DFT results

Li4Ge7O16 in R-3m
functional: DFT (PBEsol)
density: 4.82 g/cm³